First-principles data

Mo₃Si₄ (space group I4/mmm) was studied in PBEsol+DMFT, where its largest screened d-shell local moment in the paramagnetic phase equals 0.064 Bohr magnetons, its largest instantaneous d-electron local moment equals 1.718 Bohr magnetons and its mass enhancement factor equals 1.077.

LaMnFePb₂ (space group I-4m2) was studied in PBEsol+DMFT (remark: not the ground state), where its largest screened d-shell local moment in the paramagnetic phase equals 3.707 Bohr magnetons and its largest instantaneous d-electron local moment equals 3.814 Bohr magnetons.

Within PBEsol+DMFT, MgTiSe₃ (space group R-3) (using the MgSiSe₃ cell parameters) is found to have a largest screened d-shell local moment in the paramagnetic phase of 0.000 Bohr magnetons and a largest instantaneous d-electron local moment of 1.450 Bohr magnetons.

Within PBEsol+DMFT, CrCu₅ (space group P4/mmm) (using the CrNi₅ cell parameters) is found to have a largest screened d-shell local moment in the paramagnetic phase of 0.738 Bohr magnetons, a largest instantaneous d-electron local moment of 2.211 Bohr magnetons and a mass enhancement factor of 1.425.